tetragonal Ag3PtSc4 [P4/mmm] by r2SCAN+SOC → D(E) averaged from about 0.2 eV below to about 0.2 eV above E_F 0.700 states/eV per atom
Ca2TaO4 [I4/mmm], at 2 GPa by TM → D(E) averaged from about 0.2 eV below to about 0.2 eV above E_F 0.370 states/eV per atom
tetragonal GaNi2Co [P4/mmm], -2% strain applied along the [001] axis by rVV10 → D(E) averaged from about 0.2 eV below to about 0.2 eV above E_F 1.158 states/eV per atom, average Fermi velocity 1.903 10⁵ m/s, spin polarization near the Fermi level -76.32 %, maximum local spin moment 1.319 μ_B, strain energy 1.711 meV/atom, longitudinal stress in uniaxial tension (+) or compression (−) -2.218 GPa
monoclinic Al5Co2 [C2/m] by HSE06 → D(E) averaged from about 0.2 eV below to about 0.2 eV above E_F 0.243 states/eV per atom
Hf2GaC [P63/mmc] by r²SCAN → D(E) averaged from about 0.2 eV below to about 0.2 eV above E_F 0.271 states/eV per atom
hexagonal MoYC2 [P63/mmc] by SG4 → D(E) averaged from about 0.2 eV below to about 0.2 eV above E_F 0.403 states/eV per atom
orthorhombic Ta2TiC2 [Immm] by HSE06 → D(E) averaged from about 0.2 eV below to about 0.2 eV above E_F 0.326 states/eV per atom, G_H 125.7 GPa, E_VRH 319.8 GPa, VRH Poisson's ratio 0.272, polycrystalline longitudinal elastic wave velocity v_l 5.929 km s⁻¹, speed of sound (shear waves, polycrystal) 3.317 km s⁻¹
rhombohedral NbHfC2 [R-3m], +2% (11-20) biaxial strain by r²SCAN (remark: doubtful: the average over energy may be far from the value at the Fermi level itself, and can even change the other way) → D(E) averaged from about 0.2 eV below to about 0.2 eV above E_F 0.319 states/eV per atom